First-principles data

With a dielectric-dependent hybrid + SOC, we obtain for β-Al0.75In0.25GaO3/β-(Al0.375Ga0.625)2O3 on β-Al0.75In0.25GaO3(010) a conduction-band edge of β-(Al0.375Ga0.625)2O3 above that of β-Al0.75In0.25GaO3 of 0.246 eV, a calculated energy gap of β-Al0.75In0.25GaO3 of 5.55 eV and a calculated energy gap of β-(Al0.375Ga0.625)2O3 of 5.79 eV.

With r2SCAN+rVV10, we obtain for the face-centered cubic Ag(100)/cubic CsPbCl3(100) interface a shortest interatomic distance across the interface of 2.85 Å and an interface dipole potential of 0.354 eV.

With r2SCAN+rVV10 with HSE06 band edges, we obtain for the cubic InSb(110)/tetragonal Y2Ge2O7(101) heterojunction, lattice match 2 a valence-band edge of InSb above that of Y2Ge2O7 of 3.90 eV and a conduction-band edge of InSb above that of Y2Ge2O7 of -1.84 eV.

Calculations on the cubic AlP(110)/orthorhombic ScAlN2(010) [wurtzite (10-10)] heterojunction, lattice match 2 with r2SCAN+rVV10 with HSE06 band edges yield a valence-band edge of AlP above that of ScAlN2 of 1.39 eV and a conduction-band edge of AlP above that of ScAlN2 of -0.556 eV.

With r2SCAN+rVV10, we obtain for the cubic NbN(100)/sulvanite-type Cu3VSe4(110) interface a shortest interatomic distance across the interface of 1.92 Å and an interface dipole potential of -0.827 eV.

Calculations on amorphous SiO2/HfO2 with an oxide layer of 50% Li and 50% Nd with DFT (r2SCAN) (remark: a learned potential made the glass) yield a Vt shift of -0.791 V, an extra thickness of 1.77 Å and an energy difference ΔE per cation relative to the parent oxide crystal of -0.559 eV.

Calculations on the cubic GaSb(111)A/rhombohedral Ga2O3(0001) heterojunction with r2SCAN+rVV10 with HSE06 band edges yield a valence-band edge of GaSb above that of Ga2O3 of 4.21 eV and a conduction-band edge of GaSb above that of Ga2O3 of 0.188 eV.

With HSE06 with r2SCAN's spin-orbit shift, we obtain for a WTeS/PtTe2 heterobilayer a calculated energy gap of PtTe2 of 0.646 eV and a calculated energy gap of WTeS of 1.65 eV.

Calculations on the orthorhombic Ag5SbS4(010)/rhombohedral Sb2Te3(0001) interface, lattice match 2 with r2SCAN+rVV10 yield a work of separation per unit area of 0.254 J m-2, a shortest interatomic distance across the interface of 3.32 Å and an interface dipole potential of 0.244 eV.

Calculations on the cubic TaN(100)/rhombohedral AlF3(01-12) interface with r2SCAN+rVV10 yield a shortest interatomic distance across the interface of 2.10 Å and an interface dipole potential of -3.01 eV.

Calculations on the trigonal Ge2Sb2Te5(0001)/β-TeO3(01-12) interface with r2SCAN+rVV10 yield a work of separation per unit area of 1.12 J m-2, a shortest interatomic distance across the interface of 1.96 Å and an interface dipole potential of -4.13 eV.

Calculations on Rh7Ir in Fm-3m with DFT (r2SCAN) yield a total magnetic moment per atom of 0.00 μB per atom.